OH-covered amorphous HfO₂ (6.7 nm⁻²) whose OH was then replaced by Cl at 3.3 nm⁻², recoil ejection of HfCl2 from the surface, kick along the outward normal to the group HfCl2 as a whole with ligands that it shared with its neighbours, which has 5 Hf-O and 2 Cl-Hf bonds to the surface and whose Hf lies 3.39 Å below the highest atom, 1.19 nm² cell at 0 K, one trajectory after a recoil of 19.18 eV, the departing fragment being the kicked atoms with any ligands that hung on them, less any that have broken away by r²SCAN molecular dynamics (remark: may be off, as the trajectory didn't conserve energy well; a learned potential made the glass) → force pulling the departing fragment back (at 14.8 fs) 8.59 eV/Å, force pulling the departing fragment back (at 29.8 fs) 7.76 eV/Å, force pulling the departing fragment back (at 46.3 fs) 5.02 eV/Å, force pulling the departing fragment back (at 67.3 fs) 1.93 eV/Å, force pulling the departing fragment back (at 88.3 fs) 1.74 eV/Å, force pulling the departing fragment back (at 112.3 fs) 4.69 eV/Å